First-principles data

When a tin-for-titanium substitution (site 3 of 3) in Ti5Al2C3 MAX phase (substitution level 1/20) is calculated with SOGGA, the electronic density of states near the Fermi level (within about 0.4 eV) is 0.356 states/eV per atom.
We ran DFT-r2SCAN on a neutral missing silver atom (next to 6 Ag, 1 Al and 7 Mg) in rhombohedral Mg3Ag4Al (R-3m, rhombohedral) (32-atom supercell) and found that its electronic density of states near the Fermi level (within about 0.4 eV) is 0.267 states/eV per atom.
We ran optB88-vdW on a tin-for-magnesium substitution (next to 3 Mg, 1 Pd and 3 Rh) in trigonal Mg6Rh2Pd (P-3m1, trigonal) (substitution level 1/24) and found that its electronic density of states near the Fermi level (within about 0.4 eV) is 0.362 states/eV per atom.
When monoclinic In3Ga2AlN3As3 (Cm, monoclinic) is calculated with BLYP, the electronic density of states near the Fermi level (within about 0.4 eV) is 0.136 states/eV per atom.
When the neutral indium self-interstitial in tetragonal In9Sn2Bi (P4/mmm, tetragonal) (24-atom supercell) is calculated with DFT-r2SCAN (remark: doubtful), the electronic density of states near the Fermi level (within about 0.4 eV) is 0.438 states/eV per atom.
When tetragonal Ru4Rh5 (I4/mmm, tetragonal) is calculated with DFT-PBEsol, the electronic density of states near the Fermi level (within about 0.4 eV) is 0.995 states/eV per atom.
When a neutral Ta-on-Mo antisite in Ta2MoSi2C5 (P3m1) (40-atom cell) is calculated with DFT-HSE06, the electronic density of states near the Fermi level (within about 0.4 eV) is 0.313 states/eV per atom.
When a carbon-for-nitrogen substitution (site 4 of 4) in hexagonal Ta3W4N7 (P-6m2, hexagonal) (doped with 14.3% carbon) is calculated with DFT (LDA), the electronic density of states near the Fermi level (within about 0.4 eV) is 0.328 states/eV per atom.
When trigonal Ba3Ta2TiO9 (P-3m1, trigonal) is calculated with DFT (LDA), the electronic density of states near the Fermi level (within about 0.4 eV) is 0.245 states/eV per atom.
When a copper-for-manganese substitution in cubic TiMoMn4 (F-43m, cubic) (substitution level 1/16) is calculated with r2SCAN+rVV10, the electronic density of states near the Fermi level (within about 0.4 eV) is 1.220 states/eV per atom.
We ran DFT-PBEsol on a neutral B vacancy (10-fold site) in Mn5B3 (Fmmm) (32-atom cell) (remark: doubtful: it relaxed to a cell whose proportions differ from the given one's by over 8%) and found that its electronic density of states near the Fermi level (within about 0.4 eV) is 0.937 states/eV per atom, its degree of spin polarisation around EF is 37.64 %, its total spin magnetic moment of the cell is 24.02 μ_B and its largest local magnetic moment (spin contribution) is 1.333 μ_B.
When a niobium-for-hafnium substitution in AlB2-type HfB2 (P6/mmm, hexagonal) (substitution level 1/8) is calculated with DFT (LDA), the electronic density of states near the Fermi level (within about 0.4 eV) is 0.137 states/eV per atom.
We ran optB88-vdW on tetragonal Ba2AgZn3Sb4 (P-4m2, tetragonal) (remark: doubtful) and found that its electronic density of states near the Fermi level (within about 0.4 eV) is 0.279 states/eV per atom.
When P substituting for Te in Y4C2Te (P21/m) (1 in 4) is calculated with DFT-PBEsol, the electronic density of states near the Fermi level (within about 0.4 eV) is 0.514 states/eV per atom.
We ran DFT-PBEsol on Ca5In (P4/mmm) and found that its electronic density of states near the Fermi level (within about 0.4 eV) is 0.989 states/eV per atom.
We ran GAM on Au8Cu7Mo (Cmmm) (far pair) and found that its electronic density of states near the Fermi level (within about 0.4 eV) is 0.426 states/eV per atom.
When a rhodium-for-cobalt substitution (8-fold site) in orthorhombic Co3Ga2Ge2 (Immm, orthorhombic) (doped with 6.67% rhodium) is calculated with DFT-HSE06, the electronic density of states near the Fermi level (within about 0.4 eV) is 0.297 states/eV per atom.
When a bismuth-for-tungsten substitution in trigonal NbWTe4 (P-3m1, trigonal) (substitution level 1/6) is calculated with vdW-DF-cx, the electronic density of states near the Fermi level (within about 0.4 eV) is 0.599 states/eV per atom.
We ran DFT-HSE06 on the neutral hydrogen interstitial in rhombohedral GaB4P5 (R3m, rhombohedral) (30-atom supercell) and found that its electronic density of states near the Fermi level (within about 0.4 eV) is 0.069 states/eV per atom.
When an indium-for-silicon substitution (site 3 of 3) in orthorhombic Nb5Si3 (Fmmm, orthorhombic) (substitution level 1/12) is calculated with DFT-r2SCAN, the electronic density of states near the Fermi level (within about 0.4 eV) is 0.371 states/eV per atom.
When the neutral rhodium self-interstitial in hexagonal Mg2RhGa (P63/mmc, hexagonal) (32-atom supercell) is calculated with vdW-DF-cx, the electronic density of states near the Fermi level (within about 0.4 eV) is 0.423 states/eV per atom.
We ran DFT-PBEsol on a neutral missing barium atom in tetragonal Ba2IrAgC (P4/mmm, tetragonal) (30-atom supercell) and found that its electronic density of states near the Fermi level (within about 0.4 eV) is 0.390 states/eV per atom.
We ran DFT (LDA) on a neutral C interstitial in Ti4ZnN2 (Cmcm) (42-atom cell) and found that its electronic density of states near the Fermi level (within about 0.4 eV) is 0.464 states/eV per atom.
We ran LAK on an antimony-for-tungsten substitution (site 2 of 4) in monoclinic ordered WS0.5Te1.5 (Pm, monoclinic) (doped with 25% antimony) and found that its electronic density of states near the Fermi level (within about 0.4 eV) is 0.334 states/eV per atom.